First-principles data

Compound, Case, Method, Remark, Internuclear separation at closest approach for E = 300 eV [Å], Internuclear separation at closest approach for E = 1000 eV [Å], Internuclear separation at closest approach for E = 3000 eV [Å]
an isolated pair of neutral Re and Tl atoms, "lowest electronic state found, head-on collision, by centre-of-mass energy", scalar-relativistic Hartree-Fock, not checked against measurements, 1.034, 0.786, 0.592
isolated neutral Lu–Ta atom pair, "lowest-lying state found, central collision (b = 0), energy in the centre-of-mass frame", scalar-relativistic LDA, not checked against measurements, 0.965, 0.747, 0.570